First-principles data

Formula; Case; Functional; Change in the cell's outward dipole (at the transition state, from the surface before the step) [e Å]; Hirshfeld charge of the reacting C atom (at the transition state) [e]; Hirshfeld charge of the reacting F atom (at the transition state) [e]; Change in the cell's outward dipole (with the products adsorbed, from the surface before the step) [e Å]
bare Ge(111), with adatoms and rest atoms (2×2); etch step CH2F2(g) → CH2F (on 1 Ge) + F (on 1 Ge) (CH2F2 breaking its C-F bond), in-plane cell area of 1.66 nm²; r2SCAN+rVV10; -0.01; 0.13; -0.21; -0.27